Calculated properties

Calculations on Ba3Al5 (No. 194) (cell and coordinates from the r²SCAN meta-GGA) with HSE06 + Boltzmann transport with a constant mean free path (remark: the same calculation in r2SCAN missed its lab check; the mean Hall coefficient's sign depends on the scattering that is assumed) yield an initial slope dρ_H/dB of the ordinary Hall resistivity for B ∥ a at 295 K (negative if electron-like) of 6.62 ×10⁻¹⁰ m³/C, an ordinary Hall resistivity per unit field ρH/B at 295 K for weak B along c (negative for electron-like conduction) of 1.11 ×10⁻¹⁰ m³/C and a direction-averaged ordinary low-field Hall coefficient RH at 295 K (negative for electrons) of 4.78 ×10⁻¹⁰ m³/C. With rev-vdW-DF2, we obtain for parallel-stacked bilayer WS2 at the midpoint of the sliding path from AbA BcB to AbA CaC (stacking written from the bottom layer up, anion sites capitalized) (remark: not checked against measurements; sensitive to the choice of valence shells) a ΔE_tot w.r.t. AbA BcB stacking of 15.34 meV per unit cell and an interlayer distance between facing atomic planes of 3.164 angstrom. Calculations on the reaction of the SiO2 model cluster Si(OH)2F-OSi(OH)3 with HF2⁻ and NH4⁺ in water that breaks the Si–O bond (3 extra explicit H2O, [preassociated etchant] = 1 M, associative mechanism) with PBE0-D3(BJ)/SMD//B3LYP-D4 (remark: this method missed its lab check) yield a Gibbs energy of activation at 25 °C taken as the largest increase from the reactants or any preceding minimum of 44.9 kJ mol⁻¹ and a log₁₀(k_TST/s⁻¹) per bond (25 °C, [preassociated etchant] = 1 M) of 4.9. With r2SCAN+rVV10//rev-vdW-DF2, we obtain for Al(C2H5)Cp adsorbed on Al/Ni-terminated NiAl(110) (remark: the same calculation in rev-vdW-DF2 missed its lab check) a formation energy (reference species: Al(s), CH4(g), H2(g)) of 6.68 eV. Calculations on the Si_i defect in diamond cubic silicon (energetically preferred configuration in each charge state) with HSE06 yield a defect relaxation volume in charge state +2 at EF = E_VBM of 12.5 Å^3, a relaxation volume for q = +2, EF at the CBM of 6.8 Å^3, a slope of defect formation energy vs. (001) biaxial tensile strain, charge state +2, Fermi level at VBM of -96 meV/% and a formation energy strain slope, uniaxial tension ∥ [110], q = +2, EF − E_VBM = 0 of -45 meV/%. With rev-vdW-DF2, we obtain for SiCl4 adsorbed on Si/Ti-terminated Ti5Si3(0001) (remark: the program warned about an electronic state; some starts fell apart, so it may be short-lived) an adsorption zero-point energy difference, adsorbed minus free state of -0.01 eV, a q_ads (Bader) of -1.26 e, a ΔΦ upon adsorption (1 adsorbate per 1.44 nm²) of 0.43 eV and a largest harmonic frequency of the adsorbed species of 491 1/cm. Calculations on a nearest-neighbor V_Ga–V_As pair in zinc-blende gallium arsenide (No. 216) (energetically preferred configuration in each charge state) with DD-r2SCAN yield a (0/2-) transition level above the valence band of 0.69 eV, a pressure dependence of the (0/-2) level above EV, d(ET − EV)/dP of -77 meV/GPa and a rate of change with pressure of EC − ET for the (0/-2) level of 191 meV/GPa. With r2SCAN + T-matrix and Boltzmann transport, we obtain for the Se_O defect in β-gallium oxide (triply coordinated O position with two of its neighbors octahedral Ga, uncharged defect, mean over directions) (remark: this method missed its lab check) a threshold defect concentration (10% decrease in lattice thermal conductivity κ_lat, 300 K) of 7e+19 cm^-3. With r2SCAN, we obtain for the Cu_In defect in cubic indium oxide (In site with S6 symmetry, charge state +2) (remark: sensitive to a small gap between the defect's levels) a Cu self-force constant along the softest principal axis of 19.8 eV/Å², an intermediate principal value of the onsite force-constant tensor Φii of the copper atom of 22.3 eV/Å² and an on-site spring constant k_max of copper in the direction of greatest stiffness of 22.3 eV/Å². With HSE06 on r2SCAN geometries, we obtain for a Zn atom (neighbours O at 1.96, 2.00, 2.01 and 2.07 Å; nearest metal In at 2.95 Å; 2.26 Å from the defect) at an O vacancy holding one H (charge 0; as H on metal; the missing O was bonded to 2 In, 1 Ga and 1 Zn; nearest metals Ga at 2.1 Å, In at 2.2 Å, Zn at 2.3 Å, In at 2.3 Å and Zn at 3.3 Å) in InGaZnO4 with an amorphous structure (remark: a learned potential made the glass; the structure isn't a minimum in HSE06; it may ionize in a larger cell; this form is never the stable one in HSE06) a s-like net spin within the atom's PAW radius of 0.005 electrons, a p-projected spin density integrated over the atomic PAW sphere of 0.007 electrons and a net spin of d character in the atom's projector augmented-wave sphere of 0.010 electrons. Calculations on the reaction CpH* → (Cp)* + H* on Al-terminated θ-CuAl2(001) with harmonic transition-state theory on r2SCAN+rVV10//rev-vdW-DF2 (remark: the same calculation in rev-vdW-DF2 missed its lab check on barriers) yield a log10 kf(200 °C) in s⁻¹ of 1.1, a log10 kf(300 °C) in s⁻¹ of 3.3, a log10 kf(400 °C) in s⁻¹ of 4.8, a log10 of the site-normalized backward rate constant in s⁻¹ at unit coverages, 300 °C of 6.2 and a common logarithm of the reaction probability per molecule striking the surface from the gas at 300 °C of -0.3. With scalar-relativistic r2SCAN, we obtain for an isolated Ca⁰–Ta⁰ atom pair (energetically lowest electronic state obtained) a HOMO energy at 0.7 Å of -5.36 eV, a HOMO energy at 0.8 Å of -4.73 eV, a HOMO energy at 0.9 Å of -5.18 eV, a HOMO energy at 1 Å of -4.37 eV, a HOMO energy at 1.1 Å of -4.49 eV and a HOMO energy at 1.2 Å of -3.53 eV.